Simulation summary

cadmium mercury zinc telluride CdHg2ZnTe4 (P-4m2), +2% equibiaxial strain in (110) | DFT (LDA) (remark: without LO-TO splitting) | maximum zone-center phonon frequency (no LO-TO splitting): 176 cm-1
YLu3C2F4 (Cm) | PET-MAD-S 1.6 (machine-learned potential) (remark: without LO-TO splitting) | maximum zone-center phonon frequency (no LO-TO splitting): 596 cm-1
NbPt2Cu (Pmmm), on the lattice of WPt2Cu | DFT (r2SCAN) (remark: without LO-TO splitting) | maximum zone-center phonon frequency (no LO-TO splitting): 239 cm-1
intermetallic LaSc2Ga3 (P4/mmm), -1.6% equibiaxial strain in (001) | DFT (PBEsol) (remark: without LO-TO splitting) | maximum zone-center phonon frequency (no LO-TO splitting): 229 cm-1
Ag2CuPSe4 (I-4) | PET-MAD-S 1.6 (machine-learned potential) (remark: without LO-TO splitting) | maximum zone-center phonon frequency (no LO-TO splitting): 355 cm-1
GeSiW (P3212), at the lattice parameters of TaSiGe | DFT (PBEsol) (remark: without LO-TO splitting) | maximum zone-center phonon frequency (no LO-TO splitting): 349 cm-1
MgTaPd6 (P4/mmm) | EAM (force field) (remark: without LO-TO splitting) | maximum zone-center phonon frequency (no LO-TO splitting): 328 cm-1
HfZrCN (P4/mmm) | DFT (PBEsol) (remark: without LO-TO splitting) | maximum zone-center phonon frequency (no LO-TO splitting): 550 cm-1
copper zirconium sulfide Cu4ZrS4 (I-42m) | DFT (r2SCAN) (remark: without LO-TO splitting) | maximum zone-center phonon frequency (no LO-TO splitting): 426 cm-1
lead strontium sulfide Pb2SrS3 (P-3m1) | DFT (PBEsol) (remark: without LO-TO splitting) | maximum zone-center phonon frequency (no LO-TO splitting): 244 cm-1
CHf3N3Ru (Pm-3m) | SG4 (remark: without LO-TO splitting) | maximum zone-center phonon frequency (no LO-TO splitting): 621 cm-1
TiGe (Cmcm) | hybrid DFT (HSE06) (remark: without LO-TO splitting) | maximum zone-center phonon frequency (no LO-TO splitting): 310 cm-1
In2PbS2Te2 (R3m) | rVV10 (remark: without LO-TO splitting) | maximum zone-center phonon frequency (no LO-TO splitting): 203 cm-1
zirconium nitride Zr4N (Pm-3m) | DFT (r2SCAN) (remark: without LO-TO splitting) | maximum zone-center phonon frequency (no LO-TO splitting): 464 cm-1
intermetallic AlLa2 (C2/c) | SevenNet-l3i5 (machine-learned potential) (remark: doubtful: it relaxed to a cell whose proportions differ from the given one's by over 8%; without LO-TO splitting) | maximum zone-center phonon frequency (no LO-TO splitting): 185 cm-1
beryllium oxide (BeO) (P42/mnm) | DFT (LDA) (remark: without LO-TO splitting) | maximum zone-center phonon frequency (no LO-TO splitting): 989 cm-1; vs expt.: BeO (bromellite, P63mc): highest zone-centre phonon 1097 cm⁻¹ (Raman)
intermetallic FeBi2 (Pnnm) | DFT (PBEsol) (remark: doubtful: it relaxed to a cell whose proportions differ from the given one's by over 8%; without LO-TO splitting) | maximum zone-center phonon frequency (no LO-TO splitting): 242 cm-1
indium gallium oxide InGaO3 (Cmc21) | rVV10 (remark: without LO-TO splitting) | maximum zone-center phonon frequency (no LO-TO splitting): 668 cm-1
BaBrKSe (P4/mmm) | DFT (r2SCAN) (remark: without LO-TO splitting) | maximum zone-center phonon frequency (no LO-TO splitting): 128 cm-1
magnesium mercury zinc telluride MgHg2Zn3Te6 (P3m1), ε_[0001] = -1.2%, uniaxial | hybrid DFT (HSE06) (remark: without LO-TO splitting) | maximum zone-center phonon frequency (no LO-TO splitting): 277 cm-1
AsInS (P21/m), ε_[100] = +2.4%, uniaxial | DFT (PBEsol) (remark: doubtful: differences from other cells or methods may come from unequal k-meshes, smearings or other settings; without LO-TO splitting) | maximum zone-center phonon frequency (no LO-TO splitting): 287 cm-1
Co4Al3Ge (P4/mmm) | hybrid DFT (HSE06) (remark: doubtful; without LO-TO splitting) | maximum zone-center phonon frequency (no LO-TO splitting): 354 cm-1
silver aluminium sulfide (AgAlS2) (P3m1), -0.75% equibiaxial strain in (11-20) | DFT (PBEsol) (remark: without LO-TO splitting) | maximum zone-center phonon frequency (no LO-TO splitting): 449 cm-1
Zr2N (R-3m) | HISS (remark: without LO-TO splitting) | maximum zone-center phonon frequency (no LO-TO splitting): 555 cm-1
Hg5Se4Te (R3m) | Stillinger-Weber (force field) (remark: without LO-TO splitting) | maximum zone-center phonon frequency (no LO-TO splitting): 213 cm-1
Cd2Sn2AsSb3 (C2), +1.5% uniaxial strain along [100] | GAM (remark: without LO-TO splitting) | maximum zone-center phonon frequency (no LO-TO splitting): 176 cm-1
MgSe3TeZn3 (P3m1), ε_biax = +1% in the (11-20) plane, all other strains zero | PET-OMAD-S (machine-learned potential) (remark: without LO-TO splitting) | maximum zone-center phonon frequency (no LO-TO splitting): 289 cm-1
GaIn2Pb3Sr2Zn2 (C2) | DFT (PBEsol) (remark: without LO-TO splitting) | maximum zone-center phonon frequency (no LO-TO splitting): 192 cm-1
Au3Cu (Pm-3m), +2% biaxial strain in the (110) plane | hybrid DFT (HSE06) (remark: without LO-TO splitting) | maximum zone-center phonon frequency (no LO-TO splitting): 157 cm-1
hafnium gallium silicide Hf4GaSi (I422) | DFT (r2SCAN) (remark: without LO-TO splitting) | maximum zone-center phonon frequency (no LO-TO splitting): 312 cm-1
iron monoaluminide (FeAl) (Imma), +2% equibiaxial strain in (001) | hybrid DFT (HSE06) (remark: doubtful: it relaxed to a cell whose proportions differ from the given one's by over 8%; without LO-TO splitting) | maximum zone-center phonon frequency (no LO-TO splitting): 364 cm-1
indium zirconium fluoride In2ZrF6 (C2/m) | DFT (PBEsol) (remark: without LO-TO splitting) | maximum zone-center phonon frequency (no LO-TO splitting): 567 cm-1